Calculated properties

amorphous InGaZnO₄ with a low mass density of 5.24 g cm⁻³, Ga atom (bonded to 4 O; 3.71 Å from the defect) at interstitial H (charge -1; as H on metal; nearest metals In at 1.8 Å, In at 1.9 Å, Zn at 2.6 Å, Ga at 2.8 Å and In at 3.4 Å)
functional: HSE06 on r2SCAN geometries
remark: such values missed their lab check; a learned potential made the glass; usually not the lowest form at this charge; includes a lasting rearrangement of the glass; the sign means little, as η is near 1
quadrupole coupling C_Q of ⁷¹Ga: -12.8 MHz

clean (0001)-oriented α-Al₂O₃ surface, F atom (bonded to C, and to Al of the surface; one of 2 alike) of intact adsorbed hexafluoroacetylacetone (enol), at a coverage of 0.73/nm²
functional: r2SCAN on r2SCAN+rVV10 geometries
remark: at best metastable, as a reacted form is lower; a bond of the surface opens
Bader charge of F (ground state): -0.69 e
Bader charge of F (with the core hole, counting its charge): 0.02 e
adsorbate's gain of Bader electrons with the core hole (which overstates the charge transfer): 0.14
range of the initial-state F 1s shifts over the like atoms (highest less lowest): 0.18 eV

gaseous Zr(OMe)4(CO)⁺, doublet, cation of: carbonyltetramethoxozirconium
functional: ωB97X-D3(BJ)
largest O-Zr-O angle: 121 degrees

the reaction SiHF* → SiH* + F* on Si-terminated tetragonal MoSi2(112)
functional: rev-vdW-DF2
remark: the surface itself rearranges
F-Si distance in the transition state (breaking bond): 1.75 Å
magnitude of the transition state's imaginary frequency (rigid slab): 70 cm-1
net Bader charge on the adsorbate in the transition state: -0.28 e
zero-point correction to the forward barrier: -0.02 eV

gaseous HfMe(NMe2), name: (dimethylamido)(methyl)hafnium
functional: ωB97X-D3(BJ)
Hf-C distance (center to ligand): 2.183 Å
Hf-N distance: 2.000 Å
C-Hf-N angle: 128 degrees

CH₃C(CH₂)CH₃(a) → CH₃C(CH₂)CH₂(a) + H(a) on the W(110) facet
functional: optB88-vdW//rev-vdW-DF2
remark: the same calculation in rev-vdW-DF2 missed its lab check
activation barrier from the adsorbed reactant: 0.57 eV
energy of the transition state relative to the gas-phase reactant: -1.01 eV

[Hg(H₂O)₆]^2+ + C₃H₄N₂ <=> [Hg(C₃H₄N₂)(H₂O)₅]^2+ + H₂O (aqueous), ligand, in any protonation state: pyrazole
functional: PBE0-D3(BJ)/SMD//B3LYP-D4 with 12 explicit outer waters
remark: the same calculation in ωB97M-V/SMD missed its lab check; the method's mean absolute error on like measurements is 2.2 log units
log10 of the binding constant at 25 °C: 5.8

3C-SiC [F-43m], Ga on Si's site, in its lowest form at each charge
functional: DFT-r2SCAN
remark: not checked against measurements
lowest principal value of the elastic dipole (positive if it expands the crystal) (charge 0): 1.0 eV
middle principal value of the elastic dipole (positive if it expands the crystal) (charge 0): 8.5 eV
highest principal value of the elastic dipole (positive if it expands the crystal) (charge 0): 8.5 eV